Computed values

With PBEsol, we obtain for CsNbWO6 (cesium niobium tungsten oxide) (Imma) (+4.5% biaxial strain in (100), no Poisson relaxation) a mean distance to the nearest neighbour of 2.118 Å, a shortest distance from Cs to its first shell of neighbours of 3.411 Å and a longest distance from Cs to its first shell of neighbours of 3.918 Å.
With LDA, we obtain for ordered Hf0.5Zr0.5O2 (P-4m2) (keeping the HfTiO4 lattice) a mean distance to the nearest neighbour of 2.039 Å and a mean distance from the Zr site to its 4 nearest neighbours of 2.043 Å.
Calculations on Sr2TiSnO6 (strontium titanium tin oxide) (I4/m) (+2.4% biaxial strain in (001), no Poisson relaxation) with PBE yield a mean distance to the nearest neighbour of 2.145 Å, a shortest distance from Sn to its first shell of neighbours of 2.078 Å and a longest distance from Sn to its first shell of neighbours of 2.111 Å.
Calculations on a 2D sheet of ordered Ga2Se0.5S2.5 with PBE (remark: doubtful) yield a mean distance to the nearest neighbour of 2.275 Å, a height between the outermost atoms of 7.545 Å, a lattice constant b of 15.53 Å and a mean distance from the Ga site to its first shell of neighbours of 2.697 Å.
With PBEsol, we obtain for the Ca-Sc-Ga compound CaScGa8 (C2/m) (+0.75% shear, axes [001] and [010]) a mean distance to the nearest neighbour of 2.614 Å, a shortest distance from Ca to its first shell of neighbours of 3.122 Å and a longest distance from Ca to its first shell of neighbours of 3.960 Å.
With rev-vdW-DF2, we obtain for SnGeO2 (P4/nmm) (+3% uniaxial strain along [110], other dimensions held) a mean distance to the nearest neighbour of 2.181 Å, a shortest distance from Sn to its first shell of neighbours of 2.234 Å and a longest distance from Sn to its first shell of neighbours of 2.234 Å.
With PBEsol, we obtain for YLuO3 (yttrium lutetium oxide) (P3m1) (+2.4% [0001] uniaxial strain, lateral dimensions fixed) a mean distance to the nearest neighbour of 2.230 Å, a shortest distance from Y to its first shell of neighbours of 2.183 Å and a longest distance from Y to its first shell of neighbours of 2.513 Å.
Calculations on a sheet of AlFeP2S6 (-1.2% uniaxial strain along a shortest lattice vector) with PBEsol yield a mean distance to the nearest neighbour of 2.136 Å, a height between the outermost atoms of 3.030 Å, a shortest distance from Fe to its first shell of neighbours of 2.443 Å, a longest distance from Fe to its first shell of neighbours of 2.459 Å and a transverse strain in the plane of 0.375 %.
With PBEsol, we obtain for a 2D sheet of NiClI (biaxially strained in plane by +1%) a mean distance to the nearest neighbour of 2.513 Å, a height between the outermost atoms of 2.741 Å, a shortest distance from Cl to its first shell of neighbours of 2.446 Å and a longest distance from Cl to its first shell of neighbours of 2.446 Å.
Calculations on a sheet of ScSbSe3 with PBEsol yield a mean distance to the nearest neighbour of 2.693 Å, a height between the outermost atoms of 6.636 Å, a lattice constant a of 3.892 Å, a lattice constant b of 6.818 Å and a mean distance from the Sc site to its 6 nearest neighbours of 2.735 Å.
Calculations on BaSrTi2O6 (I4mm) (+2% uniaxial strain along [100], other dimensions held) with PBEsol yield a mean distance to the nearest neighbour of 2.090 Å, a shortest distance from Ba to its first shell of neighbours of 2.774 Å and a longest distance from Ba to its first shell of neighbours of 2.853 Å.
With PBE, we obtain for AlCuAsBr (I2_12_12_1) (+1.6% biaxial strain in (001), no Poisson relaxation) a mean distance to the nearest neighbour of 2.404 Å, a shortest distance from Al to its first shell of neighbours of 2.430 Å and a longest distance from Al to its first shell of neighbours of 2.533 Å.